{"formula": "cyclo[CH(SiH3)CHCHCHCH] adsorbed on Si-terminated Mo5Si3(110)", "xc": "rev-vdW-DF2", "remark": "some starts fell apart, so it may be short-lived", "longest C–C bond in the adsorbed species [Å]": 1.58}